[HSE] ferroelectric orthorhombic hafnium(IV) oxide, Mg–Al complex (MgHf–AlHf) (remark: the host may rearrange around Al_Hf–Mg_Hf(0); the host may rearrange around Al_Hf(+1); the host may rearrange around Mg_Hf(+1)): pairing energy (Fermi level at the host's own trapped hole's level, positive if bound) = 0.66 eV
[r2SCAN+U] BaCrP2O7 [P-1], (001) surface, ending in BaO over PO2, from the bulk band edges: CBM depth below vacuum = 1.30 eV